DFT results

We ran PET-OMAD-S (machine-learned potential) on Al3As2Sb [I-4m2] and found that its enthalpy of formation is -0.30 eV/atom.

When Ag2AlGaTe4 [I-4] is calculated with PBE+D3, the enthalpy of formation is -0.26 eV/atom.

We ran r2SCAN on B2AsSb [P-4m2] and found that its enthalpy of formation is 0.18 eV/atom.

When NaAlGe [P4/nmm] is calculated with PBEsol, the enthalpy of formation is -0.20 eV/atom.

We ran PBEsol on sodium azide [R-3m] and found that its enthalpy of formation is -0.16 eV/atom. Experiment gives NaN3 (R-3m) a formation enthalpy of 21.7 kJ/mol (298.15 K).

We ran PBE on sudburyite (PdSb) [P63/mmc] and found that its enthalpy of formation is -0.42 eV/atom.

We ran MACE-MPA-0 (machine-learned potential) on ZnCSe3 [R-3c] and found that its enthalpy of formation is 0.23 eV/atom.

When TiHfC2 [P4/mmm] is calculated with PBEsol, the enthalpy of formation is -0.91 eV/atom.

When YRu2Si2 [I4/mmm] is calculated with LDA, the enthalpy of formation is -0.92 eV/atom.

When rock salt zirconium mononitride is calculated with LDA, the enthalpy of formation is -2.41 eV/atom. Experiment gives it a formation enthalpy of -365.5 kJ/mol (B1).

When niningerite (magnesium sulphide) is calculated with PBEsol, the enthalpy of formation is -1.49 eV/atom. As measured, it has a formation enthalpy of -334 kJ/mol (293 K).

We ran PBE+D3(BJ) on BaAlGa [P-6m2] and found that its enthalpy of formation is -0.35 eV/atom.